Computed values

clean Ru(0001), reaction Hf(NMe2)4 → Hf(NMe2)3* + NMe2* (Hf(NMe2)4 = tetrakis(dimethylamido)hafnium) at a full inhibitor layer of hexanethiol (bound by HexSH → C6H13S* + ½ H2; 5.7 per nm²), surface cell area 1.57 nm² / r2SCAN+rVV10 (remark: not checked against measurements; from a constrained structure, not a true saddle; the inhibitors move aside, over an unknown barrier) / ΔETS (vs. separated reactants) 7.72 eV / ΔE‡ (from the adsorbed state) 8.21 eV / shift of the transition-state energy by the inhibitor, inhibited less uninhibited surface, each at its best site 10.91 eV
Si₃Ge (P-4m2) doped with gallium to 2.5×10²⁰ cm⁻³ (2.08% of the germanium sites), non-SOC calculation, ordered alloy host at its undoped r2SCAN lattice constants, periodic neutral impurity array / r2SCAN meta-GGA (remark: not checked against measurements) / VBM energy of the doped crystal relative to the pristine VBM, after alignment at the host cores 0.056 eV / spectral weight PKm(k) of the valence band edge state 93 % / proportion of the VBM wavefunction residing on Ga 2.7 % / ΔE_CBM (doped minus undoped, host cores aligned) 0.023 eV / fraction of spectral weight preserved at the conduction band edge 99 % / gallium character of the conduction band edge 0.6 %
SiH₄ on the Si-terminated C49-TiSi₂(021) surface (a < c < b) / detailed balance with unit sticking on optB88-vdW//rev-vdW-DF2 (remark: the same calculation in rev-vdW-DF2 missed its lab check on binding energies) / desorption rate constant at 200 °C, log10(k/s⁻¹) 13.2 / desorption rate constant at 300 °C, log10(k/s⁻¹) 13.5 / desorption rate constant at 400 °C, log10(k/s⁻¹) 13.6
Si(111) terminated with 1 ML H (one per top Si atom) and loaded with 0.9 HCl/nm², removal of one surface atom as SiCl(g), 1.15 nm² supercell / rev-vdW-DF2//r2SCAN+rVV10 (remark: not checked against measurements; a rebuilt layer, which a real surface needn't reach; an upper bound) / energy of removal at the most favourable site found, using surface ligands where any are needed 5.80 eV
fluorinated β-Ga2O3(010), with 2.9 terminal F and 8.7 bridging F per nm², etch step HBr(g) → Br (on 1 Ga) + H (on 1 O) (HBr splitting its H-Br bond, starting over Ga and O), cell area 1.37 nm² / r2SCAN+rVV10 (remark: the surface is metastable, as it has a lower form) / calculated pre-reaction bandgap of the thin slab with surface states 3.27 eV / calculated thin-slab band gap including surface states at the transition state 2.80 eV / calculated electronic band gap of the product-adsorbed thin slab, with surface states included 2.13 eV
(Al, Li) co-doped rutile TiO₂ (1 Ti-site Al and 1 interstitial Li in 16 f.u.), Cm symmetry, lowest in energy of the configurations tested, zero-stress cell, axes as in ideal rutile (a ≤ b), single domain at constant strain and 0 K / DFT (PBEsol) (remark: the same calculation in r2SCAN+rVV10 missed its lab check; the rutile cell can't hold a distortion that may lower it; undoped rutile TiO2 comes out much too soft) / average static dielectric constant 121 / static dielectric constant ε0 in the a direction 89.5 / static κ along the b axis 95.1 / static dielectric constant along c 180
gaseous GaClBr⁺, singlet, cation of: bromochlorogallium / ωB97X-D3(BJ) / Ga–Cl interatomic distance 2.023 Å / Ga–Br interatomic distance 2.153 Å / Br–Ga–Cl angle 180 °
tantalum arsenide (I4₁md, tetragonal), unsupported Ø 0.95 nm nanowire with [110] axial orientation, made, wire stoichiometry Ta₁₀As₁₀, 20 atoms in the 1D unit cell / RPBE on rescaled r2SCAN geometries (remark: this method missed its lab check on elements' work functions; partly reconstructed from the ideal cut; counted from a Fermi level inside its gap) / work function 4.21 eV